Crystal & Case & Functional & Remark & log₁₀ of the forward rate constant k_f (s⁻¹) at 200 °C & log₁₀ of the forward rate constant k_f (s⁻¹) at 300 °C & log₁₀ of the forward rate constant k_f (s⁻¹) at 400 °C & Common logarithm of the rate constant of the back reaction in s⁻¹ per site, at 300 °C and unit coverages \\
\hline
chain-C6(ad) → CCCC(ad) + C2(ad) on the Al–Rh termination of RhAl(110) & chain-C6: a chain of bare carbon atoms & harmonic transition-state theory on RPBE//rev-vdW-DF2 & - & -7.2 & -3.8 & -1.4 & 0.6 \\
SiFN(CH3)2* dissociation to SiN(CH3)2* + F* on the CoSi(100) surface exposing both Co and Si & - & harmonic transition-state theory on optB88-vdW//rev-vdW-DF2 & the same calculation in rev-vdW-DF2 missed its lab check on barriers & 5.3 & 6.6 & 7.5 & 11.4 \\
scission of SiICH3* into SiCH3* and I* on the (011) face of PtSi terminated by Si (axes b < a < c) & - & harmonic transition-state theory on optB88-vdW//rev-vdW-DF2 & the same calculation in rev-vdW-DF2 missed its lab check on barriers & 11.3 & 11.5 & 11.6 & 7.7 \\
the reaction CH3C(CH3)N* → CH3C(CH2)N* + H* on Si-terminated Mo3Si(110) & - & harmonic transition-state theory on RPBE//rev-vdW-DF2 & - & 0.5 & 2.5 & 3.9 & 8.7 \\
O-transfer step from adsorbed CH2CHCH2O to the Rh(111) surface, CH2CHCH2O* → CH2CHCH2* + O* & - & harmonic transition-state theory on rev-vdW-DF2 & this method missed its lab check on barriers & 6.3 & 7.6 & 8.5 & 0.4 \\
reaction C6H6* → cyclo[CCHCHCHCHCH]* + H* on Si-terminated tetragonal MoSi2(112) precovered with 16.9 Si per nm² & 1.24 nm² cell & harmonic transition-state theory on r²SCAN+rVV10//rev-vdW-DF2 & the same calculation in rev-vdW-DF2 missed its lab check on clean surfaces' barriers; the surface itself rearranges; the layer rearranges into a lower form than its reference; the layer has a lower arrangement that the search missed; counts from the reactant's rearranged layer; the top may be too high, as its layer is in a higher form than the reactant's & -1.7 & 0.7 & 2.4 & -7.6 \\
hydrogen transfer from adsorbed CH3NH to the N-terminated ε-TaN(10-11) surface to form adsorbed CH2NH & - & harmonic transition-state theory on rev-vdW-DF2 & this method missed its lab check on barriers & 3.6 & 5.2 & 6.2 & -2.7 \\
H loss from cyclo[C(CHCH)CCHCHCHCH]* to the surface, giving cyclo[C(CHCH)CCCHCHCH]* + H*, on Mo(321) & - & harmonic transition-state theory on rev-vdW-DF2 & this method missed its lab check on barriers & 12.4 & 12.6 & 12.7 & 3.3 \\